First-principles data

MoNbS3Se [P3m1] by r²SCAN (remark: doubtful: it includes the strain energy of another functional's geometry) => formation energy -1.03 eV/atom
SnPb5Se6 [P2/m] by PET-OMat-S (machine-learned potential) => volume 29.7 Å³/atom
FePd [Pm-3m] by GGA-PBE (remark: not the ground state) => volume 14.2 Å³/atom
Mg5CdO6 [Cm] by MACE-MPA-0 (machine-learned potential) => formation energy -2.48 eV/atom